Computed values

Compound	Space group	Theory	Difference between the lowest direct and fundamental band gaps (E<sub>dir</sub> − E<sub>g</sub>) in DD-r2SCANH [eV]
triclinic Na<sub>4</sub>TeO<sub>5</sub>	#2	DD-r2SCANH with spin-orbit coupling	0.14
monoclinic BeB<sub>12</sub>N<sub>2</sub>	#15	DD-r2SCANH	0.00